B3LYP-D4/C-PCM predicts that Int2 (SiH2(OH)-Ge(GeH3)3 + HF, Si–Ge cleavage, SiGe cluster model, aq.) (3 further explicit waters, etchant at 1 mol/L, associative path; at this point: with the bond broken and a new group on the center) has a length of the Si–Ge bond to the leaving group of 4.237 Å, a new-bond length d(Si–F) of 1.624 Å and an angle θ between the newly formed bond and the bond to the leaving group (LG) of 92 deg.
PBEsol ΔSCF on r²SCAN+rVV10 geometries predicts that a surface Ru atom (bonded to H, 6 Al and 4 Ru; level with the adsorbate-free surface's top heavy atom) beside reacted (benzene)(1,3-cyclohexadiene)ruthenium (split into C12H13Ru (on Al and Ru) and H (on Ru)) on bare RuAl(110) (coverage 1.00 per nm²) (remark: its lab check passed, but had no case like this; other products may be lower) has a Ru 3d5/2 core-level shift with respect to the substrate line of -0.05 eV.
HSE06-D3(BJ)//r²SCAN+rVV10 predicts that tetrakis(dimethylamido)hafnium adsorbed on a full inhibitor layer of (dimethylamino)trimethylsilane (bound by SiMe3(NMe2) + H* → SiC3H9* + C2H7N; 2.0 per nm²), less one molecule per cell, on β-Si3N4(0001) with 6.0 × 10¹⁴ cm⁻² OH and 6.0 × 10¹⁴ cm⁻² NH (supercell area of 1.50 nm²) (remark: not checked against measurements; the slab has a lower form) has a molecular adsorption energy, E(surface + molecule) − E(surface) − E(molecule) of -1.36 eV.
rev-vdW-DF2 predicts that CH3CCHCCH(ads) → CH2CCHCCH(ads) + H(ads) on IrAl(110) with mixed Al/Ir termination (remark: this method missed its lab check) has an activation barrier relative to the adsorbed reactant of 0.88 eV.